Computed values

When Al3Sc4N7 (C2/m) is calculated with DFT (PBEsol), the hole effective mass (harmonic mean over directions) is 0.439 m0.